First-principles data

We ran r2SCAN+rVV10 on LiCuSiS3 in Cc and found that its calculated band-gap energy is 2.2 eV.

We ran HSE on B5As3S3 in Pna2_1, #33 and found that its calculated band-gap energy is 2.3 eV.

When ordered Mg0.75Cd0.25S in Cmmm, #65 is calculated with HSE, the calculated band-gap energy is 2.7 eV.

We ran HSE on AlAsO3 in P6322 and found that its calculated band-gap energy is 5.0 eV.

When Be3As2 in I-42d, #122 is calculated with HSE, the calculated band-gap energy is 1.1 eV.

We ran HSE on BiNb3O9 in P2_1/m, #11 and found that its calculated band-gap energy is 3.4 eV.

When Ca3Ga in Pm-3m, #221 is calculated with r²SCAN, the calculated band-gap energy is 0.0 eV.

When Ba4Ca8H21F3 in P-62m, #189 is calculated with DD-r2SCANH with spin-orbit coupling, the calculated band-gap energy is 5.0 eV.

When ZnSnF6 in R-3, #148 is calculated with evGW0, the calculated band-gap energy is 9.1 eV.

We ran HSE on BaLa2ZnTeSe4 in I4/mcm, #140 and found that its calculated band-gap energy is 1.2 eV.

We ran HSE on Ca2Hf3O8 in P-1, #2 and found that its calculated band-gap energy is 5.6 eV.

We ran r²SCAN on La3TaS7 in P63mc and found that its calculated band-gap energy is 2.0 eV.